Computed values

## hexacoordinate site on the (100) face of ScF₃, reaction Sc(py)2* + 3 F* → Sc vacancy + ScF3(py)2(g) (py = pyridine) at a top Sc atom (originally bonded to 6 F), A = 1.62 nm² per surface cell
ωB97M-V//r2SCAN+rVV10 results
remark: not checked against measurements; a state may be metastable; includes a rearrangement of the surface; the vacancy's form may be peculiar to r2SCAN+rVV10
desorption energy of the etch product: 4.67 eV

## Hf₀.₂₅Zr₀.₇₅O₂ + 12.5 at.% Ga (cation basis), orthorhombic Pbca, antipolar, with 3.12% of O sites empty to balance the dopant charge, fully relaxed Zr₂₁Hf₇Ga₄O₆₂ supercell, one special quasi-random structure
PBEsol results
remark: not checked against measurements
shortest edge of the pseudocubic cell: 5.023 Å
middle edge of the pseudocubic cell: 5.055 Å
longest edge of the pseudocubic cell: 5.181 Å

## AlI₃(ads) → AlI₂(ads) + I(ads) on Me-amd-precovered (3.0 nm⁻²) Al/Ni-terminated NiAl(110), 1.64 nm² cell, Me-amd: N,N'-dimethylacetamidinate
harmonic transition-state theory on r2SCAN+rVV10//rev-vdW-DF2 results
remark: the same calculation in rev-vdW-DF2 missed its lab check on clean surfaces' barriers; a pose with a barely broken bond is lower; an adsorbed state may be short-lived; it may split as it lands; no saddle, as the path falls straight to the products; may be too fast, as any rise to the separated fragments isn't counted
log10 of the forward rate constant in s⁻¹ (200 °C): 13.0
log10 of the forward rate constant in s⁻¹ (300 °C): 13.0
log10 of the forward rate constant in s⁻¹ (400 °C): 12.7

## one Au atom dissolved in the fluorosilicate dielectric (SiOF) with 7% F, averaged over the lowest-energy site in each cell
HSE06 on r2SCAN geometries results
remark: not checked against measurements; the glass is a bond-switching model; charge or spin leaves the guest in some cells; an electronic state is unsure; this method may prefer other sites; inside a band
transition level above valence band (+3/+2): -1.28 eV

## the reaction CH2CCHC(CH2)O* → CH2CCHCCH2* + O* on Al/Cu-terminated η2-CuAl(001) (axes b < c < a)
r2SCAN+rVV10//rev-vdW-DF2 results
remark: not checked against measurements
reaction energy (each species adsorbed separately): 0.15 eV

## zinc-blende GaP, lithium in an interstitial position, dopant-favourable growth limit, μ_Li − μ_Li(elemental) = -0.82 eV
r2SCAN with HSE06 band edges results
remark: a lower state may be missing; not checked against measurements
formation energy with Fermi level at valence band top (charge +1): -0.39 eV
formation energy with Fermi level in mid gap: 0.74 eV

## aqueous [AsO₃(C₂H₄NO₂)]²⁻ ion, distorted tetrahedral, singlet, ligand bound by 1 amine N; ligand, in any protonation state: glycinate
B3LYP-D4/C-PCM with no outer waters results
bond length from As to the ligand's amine N: 2.026 Å
bond length from As to oxo: 1.673 Å

## SiO₂/Si₀.₇₅Ge₀.₂₅(001) strained to Si, added O atom (bonded to 1 H at 0.96 Å and 1 Si at 1.64 Å with an angle of 119°; 0.6 Å into the amorphous SiO2 from the interface) at a Si dangling bond (backed by two Si and one Ge, a model of the Pb1 centre) with added OH (charge 0; 0.2 Å into the amorphous SiO2 from the interface) in a stack
PBEsol ΔSCF on HSE06 geometries results
remark: atoms' shifts narrowly missed their lab check; one small model of the interface; the alloy is an ordered stand-in
core-level O 1s binding-energy shift (relative to the mean line inside the amorphous SiO2 without the defect): -1.52 eV
initial-state part of the O 1s shift (relative to the mean line inside the amorphous SiO2 without the defect): -0.54 eV
final-state (screening) part of the O 1s shift (relative to the mean line inside the amorphous SiO2 without the defect): -0.98 eV

## gaseous GeF2Cl2, name: dichlorodifluorogermane
G0W0@ωB97X-D3(BJ)//ωB97X-D3(BJ) results
binding energy of occupied level 1 (counted from the highest, with levels of like energy grouped): 13.0 eV
binding energy of occupied level 2 (counted from the highest, with levels of like energy grouped): 13.4 eV
binding energy of occupied level 3 (counted from the highest, with levels of like energy grouped): 13.6 eV
binding energy of occupied level 4 (counted from the highest, with levels of like energy grouped): 14.5 eV
binding energy of occupied level 5 (counted from the highest, with levels of like energy grouped): 15.5 eV
binding energy of occupied level 6 (counted from the highest, with levels of like energy grouped): 15.7 eV

## Pca2₁ Hf₀.₅Zr₀.₅O₂ with 3.12% Ba on cation sites, compensated by vacancies on 1.56% of O sites, in-plane cell vectors of the polar phase's (001) plane scaled by -1% biaxial strain, own orientation of lowest energy, one special quasi-random Zr₁₆Hf₁₅BaO₆₃ cell
PBEsol results
remark: not checked against measurements
energy relative to the polar Pca21 film: 0.0 meV per formula unit

## interstitial O near the interfaces of Hf₀.₅Zr₀.₅O₂ over SiO₂ on Si(001), 0.9 Å into the amorphous SiO₂ film, measured from interface 1 (top (001) surface of Si in contact with SiO₂), bonds to Si: 2 at charge +1, 2 at charge -2
HSE06 results
remark: one site in one model; its rebonding leaves an atom further out short of a bond; the defect moves or rebonds away from this site; this method missed its lab check
isotropic Si-29 hyperfine coupling of the atom with the most spin (charge state +1): -150.1 MHz

## aqueous cleavage of the Si-O bond of SiH2(SiH3)-OH (a cluster model of silicon) by OH⁻, explicit solvation by 3 further H2O, 1 mol dm⁻³ etchant, by an associative mechanism
ωB97M-V/SMD//B3LYP-D4 results
remark: this method missed its lab check; the change with temperature is unreliable
Gibbs energy barrier at 80 °C (largest rise from the reactants or any minimum reached first): 52.1 kJ/mol
log10 of the Eyring rate per bond in s⁻¹ (80 °C, 1 mol/L of etchant): 5.2

## GaAs [F-43m, no. 216], Si on Ga's site at the As core of the Lomer edge dislocation, Burgers vector 1/2⟨110⟩, line along ⟨110⟩, glide plane (001), core structure: 5/7 ring, one defect per 16.0 Å of line
HSE06 on r2SCAN geometries results
remark: not checked against measurements; the crystal between the cell's cores is strongly sheared
most stable charge state (at the core, Fermi level 47% of the way up the gap): 1 e
most stable charge state (in the bulk, Fermi level 47% of the way up the gap): 1 e

## hexagonal La2O3 [P-3m1], Ti on La's site, net spin 1 μB at charge +2 and 0 μB at charge +1
DD-r2SCAN results
remark: the host also self-traps holes; from an extrapolated curve; such barriers missed their lab check, and real ones can be far lower
classical capture barrier from the configuration-coordinate curves (hole capture at charge +1): 0.00 eV

## 4H-SiC, aluminum atom occupying a silicon lattice site next to an aluminum atom occupying a silicon lattice site, 4H polytype, charge 0, spin 1, on the quasi-cubic site of Si and the quasi-cubic site of Si, about Cs symmetry, nucleus: Si with 4 C at 1.84 to 1.89 Å, 1.84 Å from the atom with the most spin
r2SCAN on HSE06 geometries results
remark: the ground state is unsure; probably depends on the cell's size
net spin on the atom (in its Voronoi cell): 0.005 electrons

## clean anatase TiO₂ (101) slab, reaction Ti(tfac)3* + Htfac(g) → Ti(tfac)4* + H* (on O) (tfac = trifluoroacetylacetonate) at a top Ti atom (originally bonded to 5 O), A = 1.55 nm² per surface cell
ωB97M-V//r2SCAN+rVV10 results
remark: not checked against measurements; a state may be metastable; crowded by its periodic images
reaction energy of the ligand's uptake: -1.31 eV

## substitutional Mn on the Sc sublattice at the Σ11 (113)[1-10] symmetric tilt boundary in L12 Al₃Sc, with 0.9 solute atoms per square nanometre
LDA results
magnetic moment of the Mn solute: 2.52 μB

## clean ZrN(100) surface after uptake of 1.2 Br atoms/nm², reaction Br(g) → Br(surface), A = 0.84 nm² per surface cell
RPBE//r2SCAN+rVV10 results
remark: not checked against measurements
mean reaction energy (from zero up to this coverage): -3.71 eV

## amorphous In-Ga-Zn oxide (In:Ga:Zn = 1:4:1), O atom (neighbours Ga at 1.84 Å (which has 4 O), Ga at 1.89 Å (4 O), Ga at 1.90 Å (4 O)), defect-free, quenched sample 8, 1 eV broadening, energy scale calibrated to ZnO's measured peak
LAK with a full core hole on r2SCAN geometries results
remark: not checked against measurements; a learned potential made the glass
peak cross-section of the O K-edge absorption (1st of 2 peaks): 1.36 Mb
peak cross-section of the O K-edge absorption (2nd of 2 peaks): 0.83 Mb

## otherwise H-covered Si(001)-2×1, band of the Si-H stretch of SiH bonded to three Si (one mode per cell) at the reacting site after the step H2O(g) → OH* + H* (at the two atoms of one dimer (bare Si and bare Ge)), 2.4 nm² cell
PBEsol results
remark: not checked against measurements; the product may have lower forms; rough, from few k-points
infrared intensity (per cell, summed over both in-plane directions): 34 km/mol

## CuAu-ordered GaAlAs2 [P-4m2], Re on Ga's site, an ordered alloy
DD-RSH-CAM results
zero phonon line (electron capture at charge +1): 1.43 eV
relaxation energy (electron capture at charge +1): 0.08 eV
emission peak if radiative (electron capture at charge +1): 1.34 eV
emission width at 300 K (electron capture at charge +1): 0.15 eV

## indium gallium oxide (amorphous, 2 In per 1 Ga), O atom (bonded to 1 In and 2 Ga; 3.25 Å from the defect) at interstitial H (charge +1; as a hydroxyl; nearest metals Ga at 2.4 Å, In at 2.6 Å, Ga at 2.7 Å, In at 2.7 Å and Ga at 2.8 Å)
r2SCAN results
remark: not checked against measurements; a learned potential made the glass; without the cell's charged background, about 0.2 eV higher per unit of positive charge; with the core hole its sign may differ
initial-state O 1s binding-energy shift (relative to its element's mean in the defect-free film): 0.05 eV
initial-state O 1s binding-energy shift (relative to the same atom without the defect): 0.29 eV

## interstitial Ti solute atom in hydrogenated amorphous silicon carbonitride SiCN:H (21% H), E_F = E_CBM − E_g/2
r2SCAN results
remark: not checked against measurements; the glass is a bond-switching model; no lower charge was tried; the guest binds to a flaw of the glass in some cells
most stable charge state: 0.00 e

## Ru(0001), with a quarter layer of O in hcp hollows (2×2), band of the bend of CH bonded to two C and Ru (the 2nd highest in wavenumber of 5 such; 2 modes per cell) at the reacting site after the step RuCp2 → C10H9Ru* + H* (RuCp2 dissociates at a C-H bond of a ring), 1.0 nm² cell
PBEsol results
remark: not checked against measurements; the product may have lower forms
infrared intensity (per cell, field normal to the surface): 0.3 km/mol